Formula & Space group & System & Method & Result \\
\hline
BeSnS2 & Cm & freestanding sheet, 2 layers & PBE+D3(BJ) & nearest-neighbor distance averaged over all atoms 2.211 Å; out-of-plane distance between the outermost atoms 7.443 Å; average interlayer distance d 4.604 Å \\
BiSbSeTe2 & C2/m & freestanding sheet, 1 layer & PBE+D3(BJ) & nearest-neighbor distance averaged over all atoms 2.992 Å; out-of-plane distance between the outermost atoms 7.217 Å; lattice parameter a 4.208 Å; b-axis length 7.306 Å \\
ordered Hf0.5Zr0.5C(110) surface & P4/mmm & 4.7 Å film & PBE & nearest-neighbor distance averaged over all atoms 2.216 Å; extent of the slab's atomic coordinates along the surface normal 2.244 Å; shortest nearest-neighbor distance 2.203 Å \\
Al6As5P & P31m & (10-10) surface, 18.1 Å film & PBE & nearest-neighbor distance averaged over all atoms 2.431 Å; extent of the slab's atomic coordinates along the surface normal 16.50 Å; shortest nearest-neighbor distance 2.374 Å \\
In2CS & R3m & (11-20) surface, 3.8 Å film & PBEsol & nearest-neighbor distance averaged over all atoms 2.203 Å; extent of the slab's atomic coordinates along the surface normal 2.191 Å; shortest nearest-neighbor distance 2.110 Å \\
GaAl4P5 & I-4 & (100) surface, 8.7 Å film & PBE & nearest-neighbor distance averaged over all atoms 2.328 Å; extent of the slab's atomic coordinates along the surface normal 7.922 Å; shortest nearest-neighbor distance 2.313 Å \\
Ga3AlAs3Sb & P3m1 & (11-20) surface, 6.2 Å film & PBE & nearest-neighbor distance averaged over all atoms 2.498 Å; extent of the slab's atomic coordinates along the surface normal 4.938 Å; shortest nearest-neighbor distance 2.447 Å \\
HfZrO4 & Pmmn & (010) surface, 7.1 Å film & PBEsol & nearest-neighbor distance averaged over all atoms 2.006 Å; extent of the slab's atomic coordinates along the surface normal 5.669 Å; shortest nearest-neighbor distance 1.976 Å \\